DFT results

crystal & space group & functional & computed band gap E_g [eV] \\
\hline
SrCaCd2Sn2 & P3m1 & r2SCAN meta-GGA & 0.00 \\